First-principles data

formula & space group & case & functional & remark & result \\
\hline
InGaZnO$_4$ in the amorphous phase & - & O atom (neighbours Ga at 1.90 Å (which has 5 O), Ga at 1.91 Å (5 O), In at 2.16 Å (6 O), In at 2.26 Å (6 O)), non-defective cell, melt-quench realization 8 & LAK ΔSCF on r²SCAN geometries & not checked against measurements; a learned potential made the glass & O 1s core-level binding energy shift relative to the O average in the defect-free film 0.03 eV \\
amorphous Al$_2$O$_3$ surface with an OH density of 7.2 nm⁻² & - & reaction [C6H6N]* + GaMe3 → Me* + [C6H6N]GaMe2 (GaMe3 = trimethylgallium) at a full inhibitor layer of aniline (bound by aniline + OH* → C6H6N* + H2O; 4.5 per nm²), 1.11 nm² surface unit cell & rev-vdW-DF2//r²SCAN+rVV10 & not checked against measurements; one patch of a glass that a learned potential made; the slab has a lower form & net reaction energy with reactants and products at infinite separation 2.06 eV \\
native oxide of Co metal (wurtzite CoO(0001) model, 5.7 bridging OH groups per nm²) & - & reaction Mo(CO)6 → Mo(CO)5* + CO, supercell area 1.40 nm², p$_{gas}$ = 10 Pa & transition-state theory on rev-vdW-DF2//r²SCAN+rVV10 & not checked against measurements; this method nearly closes the oxide's gap & common logarithm of k$_{des}$ in s⁻¹ for the volatile product at 250 °C 11.5 \\
Al$_3$Cu$_2$ & P-3m1 & Al$_{\mathrm{i}}$ defect & DFT-r2SCAN & this method missed its lab check on diffusion in compounds & E$_m$ in the basal plane 0.65 eV; activation energy for diffusion in the basal plane (formation + migration), stoichiometric crystal at 300 °C 2.11 eV; E$_m$ along c 0.72 eV; activation enthalpy for diffusion parallel to c, ΔH$_f$ + ΔH$_m$, at stoichiometry and 300 °C 2.18 eV \\
Sn-for-Al substitution at the Σ5 (310)[001] symmetric tilt grain boundary in RuAl of CsCl type & - & solute concentration at the boundary of 1 atom/0.84 nm² & DFT-PBEsol & not checked against measurements & Rice-Wang change in work of separation per solute atom, solute at its most stable site on either fracture surface (negative if embrittling) -0.94 eV \\
amorphous HfO2 with 6.7 OH per nm², after adsorbing 1.7 HCl per nm² & - & 1.20 nm² cell & HSE06//r²SCAN+rVV10 & one patch of a glass that a learned potential made & valence band maximum of the slab's upper half relative to vacuum -6.90 eV; E$_{CBM}$ − E$_{vac}$ for the slab's top half -1.53 eV \\
hydrogen interstitial defect in a-In-Ga-O, In/Ga = 1/1 & - & +1 charge, hydroxyl H on an O linked to Ga at 1.87, 1.88 Å, next O at 1.57 Å from H & DFT-r2SCAN & a learned potential made the glass; this method's wavenumbers just missed their lab check & harmonic O-H stretching frequency 2770 cm^-1; O-H bond length 1.014 Å; H Bader charge 0.64 e \\
gaseous WO⁺ & - & quartet, cation of: tungsten monoxide & ωB97X-D3(BJ) & - & Hirshfeld charge of the tungsten atom 1.13 e; Hirshfeld charge of the oxygen atom -0.13 e; Hirshfeld ρ$_s$(W) 3.09; Hirshfeld ρ$_s$(O) -0.09 \\
TiO$_2$:Y,Sb (rutile, 1 Y_Ti + 1 Sb_Ti in 8 f.u.) & - & lowest-energy configuration found, zero stress, space group C2/m, axes of the ideal rutile cell with a ≤ b & DFT-PBEsol & not checked against measurements & a-axis length 4.691 Å; length of lattice vector b 4.691 Å; c 3.056 Å; volume per f.u. 33.60 Å³; greatest deviation of any interaxial angle from 90° 1.9 ° \\
Ru(0001) with a terrace F coverage of 4.0 nm⁻² & - & etch step *RuO3 + *F → RuO3F(g) (the Ru is an adatom, and takes F from the terrace), surface unit cell of 1.01 nm² & r²SCAN+rVV10 & not checked against measurements; a higher saddle may lie on the way; a lower path may exist; other bonds change too; the open-shell product is less sure; the path was followed in a higher electronic state & effective barrier including desorption, defined as the largest rise from any state to a later state 6.04 eV \\
H–Ni pair (neutral atoms, isolated) & - & lowest-energy electronic solution found, vs. two non-interacting atoms & scalar-relativistic MP2 & not checked against measurements; less sure, as one determinant describes the pair poorly & potential energy of interaction with the atoms 1.1 Å apart -0.695 eV; potential energy of interaction with the atoms 1.2 Å apart -1.703 eV \\
bare Mo(110) & - & surface Mo atom (bonded to H and 10 Mo, and to S of the adsorbate; 0.1 Å above the adsorbate-free surface's top heavy atom) beside reacted PhSH (split into C6H5S (on Mo) and H (on Mo)), coverage 0.89 per nm² & r²SCAN ΔSCF on r²SCAN+rVV10 geometries & its lab check passed, but had no case like this; other products may be lower & binding energy E$_b$ of the molybdenum 3d5/2 level with respect to the Fermi energy after calibration to one experimental line 227.83 eV; Mo 3d5/2 chemical shift referenced to the substrate's own Mo 3d5/2 line -0.07 eV; initial-state contribution to the substrate-referenced molybdenum 3d5/2 binding-energy shift 0.09 eV; final-state component of the Mo 3d5/2 CLS (referenced to the substrate line) -0.16 eV \\
Ir & Fm-3m & freestanding 0.97-nm-diameter nanowire oriented along the [110] direction, periodic cell containing 14 atoms & PBEsol on rescaled r²SCAN geometries & functionals differ widely on its moments & maximum atomic magnetic moment 0.15 μB; minimum atomic magnetic moment m$_{min}$ (negative when opposite to the largest moment) 0.00 μB; net magnetic moment per 14-atom cell (sum of atomic moments) 1.04 μB \\
bixbyite In$_2$O$_3$ & Ia-3 & V$_{\mathrm{In}}$-W$_{\mathrm{In}}$ complex, most favourable atomic arrangement for each defect charge & DD-r²SCAN & not checked against measurements & algebraically smallest eigenvalue of P$_{ij}$, the elastic dipole tensor, in the 0 charge state (positive if the crystal expands) -3.2 eV; intermediate eigenvalue of the elastic dipole tensor in charge state 0 (positive for lattice expansion) 0.5 eV; elastic dipole tensor, max. principal value (q = 0, > 0 for expansion) 2.7 eV \\
O vacancy in a-Ga$_2$O$_3$ & - & 180-atom supercell, sample 2 & DD-PBE0 + transition-state theory with r²SCAN prefactors & a learned potential made the glass; not checked against measurements & activation energy for defect diffusion (charge +2, 100–400 °C) 1.81 eV; log10 of the diffusion pre-exponential factor D$_0$ in cm²/s, charge state +2, 100 to 400 °C -1.6 \\
Si(100)(2×1) with 0.5 ML OH and 0.5 ML H paired on each dimer, with OH confined to one side of the row & - & Mo atom (in MoO2; bonded to 2 O, and to 2 O of the surface) of the adsorbed product of the step O-H* + O-MoO2Cl* → (O)2MoO2* + HCl (earlier: MoO2Cl2 binds at O-H and loses Cl as HCl), adsorbate coverage of 0.85 per nm² & r²SCAN on r²SCAN+rVV10 geometries & the product may have lower forms; less sure, as electrons probably drifted into a level that the hole pulls down & final-state Bader charge of Mo, including the core-hole charge 2.31 e; gain in QTAIM electron population of the adsorbate due to the core hole (exaggerates the charge transfer) 0.83 \\
α-cristobalite SiO$_2$(101) slab terminated by 4.9 single Si–OH groups per nm² of surface & - & etch step (*O)3SiF + H2S(g) → (*O)2SiF(SH) + *OH (H2S breaking the Si-O back bond), 1.63 nm² supercell & r²SCAN+rVV10 & charges from the smooth valence density & net charge of the gas-derived atoms at the transition state from Bader analysis 0.01 e; total Bader charge of the gas-derived atoms in the adsorbed product state 0.02 e \\
ZrCp2Me2 adsorbed on bare Cu(111) & - & associative (non-dissociative) adsorption at 1.14 nm⁻² & rev-vdW-DF2 & the same calculation in r2SCAN+rVV10 missed its lab check & adsorption energy E$_{ads}$ (negative = exothermic) -0.73 eV \\
interstitial H in amorphous In-Ga-Zn-O with an In:Ga:Zn atomic ratio of 1:2:1 & - & sample #5 (171 atoms), Fermi level at the CBM, relative to ½H$_2$ & HSE06 (relaxed in HSE06) & a learned potential made the glass; not checked against measurements; includes a lasting rearrangement of the glass & formation energy of the charge -1 defect at its most stable site as an OH group with two electrons trapped alongside -0.58 eV \\
gaseous CrO2F & - & name: fluorodioxochromium & ωB97X-D3(BJ) & - & centre-to-ligand Cr–O distance 1.552 Å; chromium–fluorine distance 1.732 Å; bond angle ∠(F–Cr–O) 122 °; O–Cr–O angle 115 ° \\
amorphous MoO$_3$ with an OH density of 4.1 nm⁻², as a model of native Mo oxide & - & reaction O-[C3H9Si]* + HfCl4 → O-HfCl3* + [C3H9Si]Cl at a full inhibitor layer of (dimethylamino)trimethylsilane (bound by SiMe3(NMe2) + H* → SiC3H9* + C2H7N; 2.7 per nm²), 1.46 nm² surface unit cell & HSE06-D3(BJ)//r²SCAN+rVV10 & not checked against measurements; one patch of a glass that a learned potential made & ΔE$_{rxn}$ (separated reactants → adsorbed products) 0.61 eV; net reaction energy with reactants and products at infinite separation 0.26 eV \\
HCl on H-terminated 4H-SiC(000-1), all top-layer C dangling bonds capped by H & - & associative (non-dissociative) adsorption at 1.02 nm⁻² & HSE06-D3//r²SCAN+rVV10 & not checked against measurements & adsorption energy E$_{ads}$ (negative = exothermic) -0.22 eV \\
polar dissociation of an isolated C$_2$H$_5$F molecule to CH$_2$F⁺ and CH$_3$⁻ by electron impact & - & parent molecule: fluoroethane & CCSD(T)//ωB97X-D3(BJ) & not checked against measurements & E$_{th}$ (thermochemical, 0 K) 12.85 eV \\
amorphous SiO$_2$ layer between (110)-oriented tungsten electrodes with an additional 1.8 oxygen atoms per square nanometre & - & Si atom (bonded to 3 O at 1.61 to 1.69 Å and 1 Si at 2.39 Å; 2.6 Å into the amorphous SiO2 from the electrode's outer plane) in a stack & LAK ΔSCF on r²SCAN geometries & atoms' shifts narrowly missed their lab check; one small model of the interface; the stack has a lower, rebuilt form; the shift's zero is unsure by a few tenths of an eV; the frozen core made Si's shifts 12% too large in test molecules & E$_B$ − ⟨E$_B$⟩ for Si 2p (average taken in amorphous SiO$_2$, 3–5.5 Å from the metal) -1.29 eV \\